First-principles data

* tetragonal Ti3Fe2Pd(110) surface [No. 123], 8.1 Å film: HSE06 density of states N(E) averaged over approximately E_F ± 0.2 eV 0.554 states/eV per atom
* trigonal LiLuTe2(11-20) surface [No. 164], 8.4 Å film: TASK E_vac − E_CBM 2.8 eV
* cubic Hf3UN4 [No. 221]: HISS polycrystalline transverse sound velocity 3.722 km/s, Debye temperature (elastic) 533.7 K
* monoclinic Zr10FeSb5 [No. 5]: r²SCAN density of states N(E) averaged over approximately E_F ± 0.4 eV 0.738 states/eV per atom, near-E_F spin polarization -3.24 %, maximum atom-resolved spin moment 2.814 μB
* tetragonal TaNbC2(001) surface [No. 141], 11.1 Å film: HSE06 calculated energy band gap 0.0 eV
* orthorhombic Mn4Fe3NiGe4 [No. 44]: HSE06 net magnetization 1.8 μ_B/atom
* ScAl2 [P63/mmc], (10-10) surface, 4.6 Å film: HSE06 (remark: doubtful: it includes the strain energy of another functional's geometry) E_surf 1.4 J/m2
* hexagonal Ti6CuTe2 [No. 189]: r2SCAN+SOC density of states N(E) averaged over approximately E_F ± 0.4 eV 0.758 states/eV per atom
* orthorhombic Ca2NiCuSn4(010) surface [No. 38], 10.9 Å film: r2SCAN+rVV10 electron work function 3.9 eV
* orthorhombic In8PAs7 [No. 25]: r²SCAN a-axis length 4.305 angstrom, lattice parameter b 8.611 angstrom, c lattice constant 12.14 angstrom
* tetragonal BiNbO4(001) surface [No. 88], 8.4 Å film: HSE12 calculated energy band gap 4.4 eV; vs experimental value: bulk BiNbO4 (phase not stated): band gap = 2.6 eV
* trigonal CaY2Te3 [No. 164], I atom occupying a Te lattice site (next to 3 Ca and 3 Y), 1 in 27: r2SCAN+SOC density of states N(E) averaged over approximately E_F ± 0.4 eV 0.391 states/eV per atom
* orthorhombic Nb2W3MoC6 [No. 25]: N12 density of states N(E) averaged over approximately E_F ± 0.4 eV 0.472 states/eV per atom
* LaSc2Ga4 [Immm], (100) surface, 10.2 Å film: HSE06 electron work function 3.8 eV
* tetragonal Ca2Pd3Al4Ge [No. 115], Y atom occupying a Ca lattice site, 1 in 8: HSE06 density of states N(E) averaged over approximately E_F ± 0.4 eV 0.380 states/eV per atom
* Pd2AuSe3 [P-3m1], neutral Pd interstitial, 36-atom cell, from the pure elements: PBEsol defect formation energy -0.2 eV